Calculated properties

r²SCAN+rVV10 gives the reaction PCl3(g) → PCl2* + Cl* (dissociative adsorption; PCl2 goes to the Ge adatom and Cl to the Ge rest atom) at an adatom and the nearest rest atom (bare Ge and bare Ge) on clean Ge(111)-2×2 with adatoms (1.66 nm² cell) a formed P-Ge bond length in the final state (FS) of 2.41 Å and a formed Cl-Ge bond length in the final state (FS) of 2.20 Å.